First-principles data

[rev-vdW-DF2//r²SCAN+rVV10] CoCp(CO)2 adsorbed on α-cristobalite SiO2(101) with 2.4 OSiMe3 and 2.4 OH per nm², intact molecule, surface coverage 0.61 nm^-2 (remark: not checked against measurements; one of several forms of this termination): binding energy to the surface (negative if bound) = -0.48 eV